We ran rev-vdW-DF2//r²SCAN+rVV10 on the etch step (*Si)3Si(OH) + HBr(g) → (*Si)3SiBr + H2O(g) (HBr replacing OH) on Si(111):OH (one OH bound to each first-layer Si) (1.15 nm² supercell) (remark: r2SCAN+rVV10 missed its lab check on barriers; a higher saddle may lie on the way; the saddle covers only a later part of the step; the saddle covers only part of the step) and found that its E<sub>a</sub>,rev (from adsorbed products) is 0.38 eV. When an O atom (neighbours Ga at 1.86 Å (which has 4 O), Zn at 1.94 Å (4 O), Ga at 2.03 Å (4 O); 2.26 Å from the defect) at an O vacancy holding two H (charge +1; as one H on metal and a hydroxyl; the missing O was bonded to 3 Ga; nearest metals Ga at 1.8 Å, Ga at 1.9 Å, Ga at 2.3 Å, Zn at 2.8 Å and Ga at 3.0 Å) in amorphous gallium zinc oxide with an atomic Ga:Zn ratio of 5:1 is calculated with r²SCAN (remark: not checked against measurements; a learned potential made the glass; this form is never the stable one in HSE06), the A<sub>iso</sub>(¹⁷O) is -86.0 MHz, the smallest-magnitude principal value of the ¹⁷O hyperfine tensor is -72.0 MHz, the intermediate-magnitude principal component of the oxygen-17 hyperfine interaction is -73.0 MHz and the ¹⁷O HFC tensor principal value of greatest magnitude is -112 MHz. We ran ωB97M(2)//PBE0-D3(BJ) on the gas-phase reaction SiF3(NHEt) → SiHF3 + HN=CHMe (remark: not checked against measurements) and found that its one-step enthalpy of the transition state relative to the reactants at 298 K is 308.9 kJ/mol. We ran r²SCAN on w-Al<sub>0.83</sub>Sc<sub>0.17</sub>N:Y with Y at 8.33% of cation sites (zero stress, one Al<sub>36</sub>Sc<sub>8</sub>Y<sub>4</sub>N<sub>48</sub> special quasirandom structure (SQS), single-domain) (remark: not checked against measurements) and found that its elastic constant C<sub>11</sub> is 309 GPa, its elastic constant C<sub>12</sub> is 146 GPa, its elastic constant C<sub>13</sub> is 124 GPa, its elastic constant C<sub>33</sub> is 251 GPa and its elastic constant C<sub>44</sub> is 99 GPa. We ran RPBE//r²SCAN+rVV10 on the reaction NH2(g) + H* → NH3(g) (abstraction by a radical) at a surface Si atom at a step's edge on H-saturated 4H-SiC(000-1) with single-bilayer steps (surface cell area 2.62 nm²) (remark: r2SCAN+rVV10 missed its lab check on barriers; no saddle was found) and found that its max(E<sub>j</sub> − E<sub>i</sub>) over all states i and later states j of the reaction path, including the desorbed state is 0.00 eV. We ran HSE on Sc3As2 [Pnma] (r2SCAN structure, axes b < a < c) and found that its areal ballistic conductance for transport normal to the (111) plane is 0.308 ×10¹⁵ S/m². We ran LDA on Hf<sub>0.5</sub>Zr<sub>0.5</sub>O<sub>2</sub> (Pca2₁) doped with Ti at 25% of the cation sublattice (σ = 0, Hf<sub>12</sub>Zr<sub>12</sub>Ti<sub>8</sub>O<sub>64</sub> SQS (one configuration), homogeneous P reversal through P4_2/nmc) (remark: not checked against measurements; the tetragonal structure is no minimum here, so the path may pass by others) and found that its ΔE<sub>sw</sub> (switching barrier) is 50.3 meV per formula unit, its energy of the switched state referenced to the as-built state, dopants staying on the same sites is -7.4 meV per formula unit and its switched charge density along c divided by two (P<sub>s</sub>) is 58.7 μC cm⁻². When the ionizing collision of an electron with a free BFCl molecule producing BF + Cl⁺ + 2e is calculated with ωB97M-V//ωB97X-D3(BJ) (remark: not checked against measurements), the E<sub>th</sub> (thermochemical, 0 K) is 15.74 eV. When Gd-doped m-HfO<sub>2</sub> (P21/c), 12.5 cat% Gd, with 3.12% compensating O vacancies (coherent with the (001) plane of the polar phase at -2% biaxial strain, in its own most stable orientation, one SQS supercell (Hf<sub>28</sub>Gd<sub>4</sub>O<sub>62</sub>)) is calculated with HSE06 on r²SCAN+rVV10 geometries (remark: not checked against measurements; 4f levels left out), the computed band gap (counting any defect levels) is 5.38 eV. We ran transition-state theory on r²SCAN+rVV10 on tetrakis(tert-butoxo)hafnium adsorbed on a full inhibitor layer of acetic acid (bound by AcOH + OH* → C2H3O2* + H2O; 3.4 per nm²), less one molecule per cell, on non-crystalline SiO<sub>2</sub> with 4.1 surface OH groups per square nanometer (1.45 nm² surface unit cell) (remark: not checked against measurements; one patch of a glass that a learned potential made; the slab has a lower form; with estimated vibrations) and found that its Arrhenius activation energy E<sub>a</sub>,des for desorption of the intact molecule, T = 250 °C is 1.10 eV, its log10 A (s⁻¹), molecular desorption, 250 °C is 23.2, its lg(k<sub>des</sub>/s⁻¹), molecular desorption, T = 150 °C is 10.1 and its lg(k<sub>des</sub>/s⁻¹), molecular desorption, T = 250 °C is 12.6. We ran DD-PBE0 on two H trapped at one O vacancy in amorphous In–Ga–Zn–O with an In:Ga:Zn cation ratio of 1:1:2 (site-averaged value) (remark: a learned potential made the glass; not checked against measurements) and found that its (2+/0) defect level below the bottom of the conduction band is 0.06 eV and its E<sub>C</sub> − ε(+2/0) after any downhill hop in each charge state is 0.14 eV. We ran PBEsol ΔSCF on HSE06 geometries on a Si atom (bonded to 3 O at 1.65 to 1.74 Å and 1 Ti at 2.61 Å; bonded to the added Ti; 1.3 Å into the amorphous SiO2 from the interface) at Ti on Hf's site (charge -4; spin moment 2 μB; at the interface) in a stack of amorphous HfO<sub>2</sub> on an amorphous SiO<sub>2</sub> substrate (remark: atoms' shifts narrowly missed their lab check; one small model of the interface; includes a wider rearrangement of the stack; atoms move off their sites; the frozen core made Si's shifts 12% too large in test molecules) and found that its Si 2p initial-state shift with respect to the average binding energy in the interior of the amorphous SiO<sub>2</sub> without the defect is -1.83 eV and its final-state contribution to the Si 2p core-level shift relative to the mean line inside defect-free amorphous SiO<sub>2</sub> is -0.73 eV. When a 5-atom Ta cluster on clean beta-phase Mo<sub>2</sub>N(001) (minimum-energy piled-up or vertical arrangement) is calculated with GGA-PBEsol, the r<sub>min</sub>(Ta-Ta) within the cluster is 2.56 Å, the shortest adsorbate–N(surface) distance is 2.00 Å, the total Bader charge of the cluster is 1.45 e, the net Hirshfeld spin moment of the cluster is 0.0 μ_B and the metal–support adhesion energy of the whole cluster, with the free cluster held in its adsorbed shape (positive if bound) is 18.56 eV. When reacted HF (split into F (on Ti) and H (on Ti)) on bare TiN(100) (coverage 0.86 per nm²) is calculated with r²SCAN on r²SCAN+rVV10 geometries (remark: other products may be lower), the work function with the adsorbate present is 3.74 eV. When NO adsorbed on a bare NiSi(010) slab, Pnma convention with the shortest lattice constant along b (adsorbed without dissociation, 0.89/nm²) is calculated with rev-vdW-DF2 (remark: the thin slab distorts; the surface is metastable, as it has a lower form; at best metastable, as a reacted form is lower in r2SCAN+rVV10), the min. d(O–Si), adsorbate O to surface Si is 1.71 Å. When the reaction Al(EtCp)Cl2* → AlCl2* + (EtCp)* on Al-terminated RuAl(100) is calculated with r²SCAN+rVV10//rev-vdW-DF2 (remark: the same calculation in rev-vdW-DF2 missed its lab check), the reaction barrier measured from the adsorbed reactant is 0.96 eV and the transition-state energy relative to the gas-phase reactant is -1.35 eV.